[HSE06 on r2SCAN geometries] amorphous InGaZnO4, In atom (bonded to 4 O and 1 H; to 5 O without the defect; 1.96 Å from the defect) at interstitial H (charge -1; as H on metal; nearest metals Zn at 1.6 Å, In at 2.0 Å, Zn at 2.5 Å, Zn at 2.5 Å and Ga at 3.0 Å) (remark: such values missed their lab check, which had only other elements; a learned potential made the glass; usually not the lowest form at this charge): ¹¹⁵In nuclear quadrupole coupling constant (C_Q) = 272 MHz